DFT results

Within PBEsol ΔSCF on r²SCAN geometries, an O atom (bonded to 3 Al at 1.75 to 1.84 Å; 2.8 Å from the defect's centre; 3.6 Å into the amorphous Al2O3 from the electrode's outer plane) at interstitial O (2.0 Å into the amorphous Al2O3 from the electrode's outer plane) in a stack of amorphous Al2O3 between TaN(001) electrodes with 4.8 more O per nm² (remark: atoms' shifts narrowly missed their lab check; one small model of the interface; the stack has a lower, rebuilt form; includes a wider rearrangement of the stack; atoms move off their sites) is found to have a core-level O 1s binding-energy shift (relative to the same atom without the defect) of 0.62 eV, an initial-state part of the O 1s shift (relative to the same atom without the defect) of -0.87 eV and a final-state (screening) part of the O 1s shift (relative to the same atom without the defect) of 1.49 eV.
An O atom (bonded to 3 In; 2.90 Å from the defect) at an O vacancy holding one H (charge +1; as H on metal; the missing O was bonded to 4 In; nearest metals In at 2.0 Å, In at 2.4 Å, In at 2.5 Å, In at 2.7 Å and Zn at 3.1 Å) in amorphous indium zinc oxide with an atomic In:Zn ratio of 5:1 was studied in HSE06 on r²SCAN geometries (remark: such values missed their lab check; a learned potential made the glass), where its quadrupole coupling C_Q of ¹⁷O equals 2.97 MHz.
Within HISS, a missing Si atom close to the HfSiO4/Si(001) heterointerface (1.8 Å into the Si from interface 1, the upper (001) face of Si against HfSiO4, at a site bonded to 4 Si) (remark: one site in one model; shallow levels aren't counted; a nearby site is lower; a lower state of another sort isn't counted; the defect moves or rebonds away from this site; includes a wider rearrangement of the stack; its rebonding leaves an atom further out short of a bond) is found to have a stable charge with the Fermi level at the VBM of Si of 2 e and a stable charge with the Fermi level at the CBM of Si of -2 e.
Within LAK on r²SCAN geometries, wurtzite CdSe (P63mc) with In on 6.25% of the Cd sites (1.1×10²¹ cm⁻³) (periodic array of neutral dopants, at the undoped r2SCAN+rVV10 lattice, no spin-orbit coupling) (remark: the same calculation in HSE06 missed its lab check) is found to have a computed change in the band gap on doping (between the host-like band edges) of -0.160 eV.
An N atom (bonded to 3 Si at 1.70 to 1.72 Å; 4.7 Å from the defect's centre; 3.7 Å into the amorphous Si4O5N2 from the other interface) at interstitial H (charge -1; 4.2 Å into the amorphous Si4O5N2 from the interface) in a stack of Si4O5N2 on Si(001) was studied in PBEsol ΔSCF on HSE06 geometries (remark: atoms' shifts narrowly missed their lab check; one small model of the interface), where its core-level N 1s binding-energy shift (relative to the same atom without the defect) equals -0.32 eV, its initial-state part of the N 1s shift (relative to the same atom without the defect) equals -0.30 eV and its final-state (screening) part of the N 1s shift (relative to the same atom without the defect) equals -0.02 eV.
The band of the symmetric C-H stretch of CH3 bonded to C (mixed with the antisymmetric C-H stretch of CH2 bonded to two C; one mode per cell) at the reacting site after the step O-H* + Ru(EtCp)2 → O-Ru(EtCp)* + EtCpH on OH-terminated α-Al2O3(0001) with 15.3 bridging OH nm⁻² (1.4 nm² cell) was studied in GGA-PBEsol (remark: not checked against measurements; the product may have lower forms), where its infrared intensity (per cell, field normal to the surface) equals 13 km/mol.
SiH3* on Cl-precovered Ru(0001), 5.9 Cl nm⁻² (1.02 nm² cell) was studied in r²SCAN+rVV10//rev-vdW-DF2 (remark: the same calculation in rev-vdW-DF2 missed its lab check on clean surfaces), where its formation energy (against SiH4(g) and H2(g)) equals -2.00 eV and its change in adsorption energy from the clean surface (positive if weaker) equals 0.98 eV.
Within LAK on r²SCAN geometries, a Zn atom (bonded to 4 O and 1 H; to 4 O without the defect; 1.78 Å from the defect) at an O vacancy holding one H (charge +1; as H on metal; the missing O was bonded to 4 Zn; nearest metals Zn at 1.7 Å, Zn at 2.0 Å, Zn at 2.2 Å, Zn at 2.7 Å and Zn at 3.2 Å) in amorphous gallium zinc oxide with an atomic Ga:Zn ratio of 1:2 (remark: such values missed their lab check; a learned potential made the glass) is found to have a quadrupole coupling C_Q of ⁶⁷Zn of 18.8 MHz.
Within r²SCAN+rVV10 on rescaled rev-vdW-DF2 geometries, one W-for-Al substitution 2.9 Å deep in NiAl(100) with Al termination (remark: the same calculation in rev-vdW-DF2 missed its lab check on pure metals; the clean slab may be magnetic) is found to have a substitution energy (W taken from solid W, Al returned to solid Al) of 2.55 eV.
Within rev-vdW-DF2, the band of the antisymmetric C-H stretch of CH3 bonded to Sn (4 modes per cell) at the reacting site after the step O-SnMe3* + H2O → O-SnMe2(OH)* + CH4 (earlier: SnMe4 binds at O-H and loses Me as CH4) on amorphous InGaZnO4 with 6.9 OH/nm² (1.2 nm² cell) (remark: such values missed their lab check in r2SCAN+rVV10; one small patch, and a learned potential made the glass; the product may have lower forms) is found to have a harmonic wavenumber (intensity-weighted mean) of 3056 cm-1.
Nb substituting for one Si atom at a depth of 1.4 Å in Si-terminated RhSi(011) (MnP structure) (axes b < a < c) was studied in RPBE on rescaled rev-vdW-DF2 geometries (remark: the same calculation in rev-vdW-DF2 missed its lab check on pure metals; a whole plane shifted sideways, so it may depend on the slab's size; reference state: a whole plane shifted sideways, so it may depend on the slab's size), where its segregation energy (from the like site 4.2 Å deep, negative if this site is favored) equals -0.11 eV.
AlCl4/Ni2Al3(10-11) (Al-terminated) was studied in r²SCAN+rVV10//rev-vdW-DF2 (remark: the same calculation in rev-vdW-DF2 missed its lab check; some starts fell apart, so it may be short-lived), where its formation energy (against Al(s), HCl(g) and H2(g)) equals -7.19 eV.
Within HSE, C on Al's site in wurtzite AlN (P63mc) (net spin 0 μB at charge -1 and 1 μB at charge -2, in a metastable form at charge -1) (remark: it has rearranged away from the named sites; one charge is never the lowest (negative U); such values missed their lab check) is found to have a relaxation energy (charge -1, from the geometry of charge -2) of 1.65 eV.
Bi_Si in sinoite (disilicon dinitride oxide) (net spin 1 μB at charge 0 and 0 μB at charge -1) was studied in HSE, where its mass-weighted displacement ΔQ between the charge states (0/-1) equals 4.98 amu^½ Å and its largest displacement of an atom between the charge states (0/-1) equals 0.53 Å.
Rh(acac)(cod) adsorbed on Rh(111) precovered with 23.5 B per nm² (1.57 nm² cell, acac: acetylacetonate, cod: 1,5-cyclooctadiene) was studied in rev-vdW-DF2 (remark: this method missed its lab check on clean surfaces; the surface itself rearranges; an adsorbed state may be short-lived; the layer has a lower arrangement that the search missed; the search may have missed a lower arrangement of the layer; it binds differently on the clean surface), where its change in adsorption energy from the clean surface (positive if weaker) equals 0.05 eV.
Within HSE06 ΔSCF on r²SCAN+rVV10 geometries, a surface Zn atom (bonded to 3 O, and to O of the adsorbate; 1.3 Å below the adsorbate-free surface's top heavy atom) beside intact adsorbed CO on (0001)-oriented wurtzite-phase ZnO, surface-hydroxylated to 5.6 bridging OH groups/nm² (coverage 0.92 per nm²) (remark: the slab has an unscreened polarization field; the slab's own field lowers the top's lines by roughly 0.2 eV against the substrate's; its calibration, in a metal, may not carry over; a bond of the surface opens) is found to have a core-level Zn 2p3/2 binding energy (from the vacuum level of the adsorbate-free surface, calibrated to one measured line) of 1024.45 eV.